GFN1-xTB (tight binding) run on Sn7Ge (P-43m) finished: ΔH_mix from the Fd-3m end members Ge and Sn = -123.3 meV per atom
WC run on SnGe (F-43m) (remark: doubtful: it includes the strain energy of another functional's geometry) finished: ΔH_mix from the Fd-3m end members Ge and Sn = 16.11 meV per atom